rhombohedral AuMg (R3̄m)
functional: DFT (PBEsol)
c-axis resistivity–mean free path product: 8.718 10⁻¹⁶ Ω m²

L10 AgPd (P4/mmm)
functional: DFT (PBE)
c-axis resistivity–mean free path product: 11.77 10⁻¹⁶ Ω m²